K2Be2AsBi (P-6m2) was studied in DFT (PBEsol) (remark: doubtful: the gap is so narrow that the bands may be inverted), where its hole effective mass (harmonic mean over directions) equals 0.183 m_0.

Within DFT (PBEsol), Ag3AuCu2Sn2 (Pm) is found to have a D(E) averaged from about 0.2 eV below to about 0.2 eV above EF of 0.266 states/eV per atom.

Within DFT (PBE), Fe7Co (Im-3m) is found to have a D(E) averaged from about 0.2 eV below to about 0.2 eV above EF of 0.862 states/eV per atom, a spin polarisation of the electronic states near the Fermi level of 33.66 % and a maximum local spin moment of 2.290 μB.

Within AM05, ScGaN2 (P3m1) is found to have a mean atomic volume of 12.9 Å3/atom.